| Compound | System | Theory | Remark | Result |
|---|---|---|---|---|
| gaseous RuHF2 | name: difluorohydridoruthenium | G0W0@ωB97X-D3(BJ)//ωB97X-D3(BJ) | not checked against measurements | binding energy of occupied level 13, counted from the highest, with levels of like energy grouped 17.1 eV; binding energy of occupied level 14, counted from the highest, with levels of like energy grouped 35.4 eV; binding energy of occupied level 15, counted from the highest, with levels of like energy grouped 36.0 eV |
| gaseous PdCl2 | name: palladium dichloride | G0W0@ωB97X-D3(BJ)//ωB97X-D3(BJ) | not checked against measurements | binding energy of occupied level 13, counted from the highest, with levels of like energy grouped 13.7 eV; binding energy of occupied level 14, counted from the highest, with levels of like energy grouped 14.3 eV; binding energy of occupied level 15, counted from the highest, with levels of like energy grouped 14.5 eV; binding energy of occupied level 16, counted from the highest, with levels of like energy grouped 14.6 eV; binding energy of occupied level 17, counted from the highest, with levels of like energy grouped 15.6 eV; binding energy of occupied level 18, counted from the highest, with levels of like energy grouped 24.6 eV |